Computed values

TaNb6Al (Pm-3)
functional: r2SCAN
formation enthalpy: -0.13 eV atom⁻¹

Sn₃PtV₁₂ (Pmmm)
functional: r2SCAN
avg. Bader vol. (V): 12.5 Å³
avg. Bader vol. (Pt): 23.4 Å³
avg. Bader vol. (Sn): 22.4 Å³